Task: estimate the r2SCAN result for Y3NiIr2Sn3 (P-62m) (no spin).
Answer: average volume per atom 20.5 Å³ per atom

Task: estimate the r2SCAN result for PdPtSi (P-62m, no. 189).
Answer: E_form -0.73 eV atom⁻¹

Q: What does a learned potential, which relaxed it where DFT didn't give for CsNi3Sn5 (P6/mmm, no. 191)?
A: The volume from machine-learning force field relaxation without DFT refinement is 24.81 Å³ per atom, the ΔE_f (MLIP-only relaxation) is -0.273 eV atom⁻¹ and the energy relative to competing phases after MLIP-only relaxation is 35 meV per atom.

Q: What does r2SCAN give for Y3Cm2P4 (R-3m, no. 166)?
A: The maximum magnetic moment on an individual atom is 6.84 Bohr magnetons, the μ_0M_s is 0.00 T, the abs(P(E_F)) is 0.0 % and the E(lowest non-FM order) − E(FM) is -21 meV per magnetic atom.

Task: estimate the r2SCAN result for MnNi3 (R-3m, no. 166).
Answer: E_form -0.18 eV atom⁻¹

Task: estimate the r2SCAN result for NiSiO3 (R-3, no. 148).
Answer: incompressibility 243 GPa

Q: What does HSE06 give for CsSb (P2_1/c, no. 14)?
A: The calculated direct band gap is 1.19 eV.
In the lab, CsSb (P212121) shows a band gap of 0.8 eV.

Task: estimate the PBE result for L12 NbRu3 (Pm-3m, no. 221).
Answer: shear modulus G 128 GPa and Young's modulus 333 GPa